Within DFT (r2SCAN), Pd2MgO3 [#12] (using the MgNi2O3 cell parameters) is found to have a nearest-neighbor distance averaged over all atoms of 1.996 angstrom and an average Pd-site bond length (6 nearest neighbors) of 2.163 angstrom.